Q: What does DFT (LDA) give for HfIrSb in P-42m (remark: doubtful: it includes the strain energy of another functional's geometry)?
A: The total energy with respect to the F-43m-ordered phase is 269.1 meV per atom.

Task: estimate the revTPSS result for SnAuSb in No. 93 (remark: doubtful: it includes the strain energy of another functional's geometry).
Answer: total energy with respect to the F-43m-ordered phase 16.19 meV per atom

Task: estimate the optB86b-vdW result for HfPdAgAl in P42/mmc (remark: doubtful: it includes the strain energy of another functional's geometry).
Answer: total energy with respect to the F-43m-ordered phase 7.626 meV per atom

Q: What does DFT-HSE06 give for AlZnRhIr in No. 93 (remark: doubtful: it includes the strain energy of another functional's geometry)?
A: The total energy with respect to the F-43m-ordered phase is 3.249 meV per atom.

Q: What does LAK give for InRhFeHf in No. 111 (remark: doubtful: it includes the strain energy of another functional's geometry)?
A: The total energy with respect to the F-43m-ordered phase is 3.254 meV per atom.

Q: What does DFT-r2SCAN give for RhRuZrMg in No. 111 (remark: doubtful)?
A: The total energy with respect to the F-43m-ordered phase is 15.99 meV per atom.

Task: estimate the DFT (LDA) result for AlIrNbLi in No. 129 (remark: doubtful: it includes the strain energy of another functional's geometry).
Answer: total energy with respect to the F-43m-ordered phase 226.7 meV per atom

Q: What does PET-OMat-S (machine-learned potential) give for ZnPtHfMg in No. 131?
A: The total energy with respect to the F-43m-ordered phase is 28.32 meV per atom.

Task: estimate the rev-vdW-DF2 result for TaNbWMo in P4/nmm (remark: doubtful: it includes the strain energy of another functional's geometry).
Answer: total energy with respect to the F-43m-ordered phase -2.600 meV per atom

Q: What does r2SCAN+rVV10 give for AlIrTiCa in No. 111 (remark: doubtful: it includes the strain energy of another functional's geometry)?
A: The total energy with respect to the F-43m-ordered phase is 76.96 meV per atom.

Q: What does RPA@r2SCAN give for InAuZr in No. 131?
A: The total energy with respect to the F-43m-ordered phase is 333.8 meV per atom.

Q: What does DFT-r2SCAN give for HfRuRhIn in P-43m?
A: The total energy with respect to the F-43m-ordered phase is -8.787 meV per atom.

Task: estimate the DFT-PBEsol result for GaAuLaCa in No. 215 (remark: doubtful).
Answer: total energy with respect to the F-43m-ordered phase 31.17 meV per atom

Task: estimate the MACE-MPA-0 (machine-learned potential) result for InPdCoHf in No. 131.
Answer: total energy with respect to the F-43m-ordered phase -4.580 meV per atom

Task: estimate the PET-OMAD-S (machine-learned potential) result for SnIrZrLi in No. 129.
Answer: total energy with respect to the F-43m-ordered phase 292.6 meV per atom

Q: What does DFT (LDA) give for AlPdZrLi in No. 215 (remark: doubtful: it includes the strain energy of another functional's geometry)?
A: The total energy with respect to the F-43m-ordered phase is 142.1 meV per atom.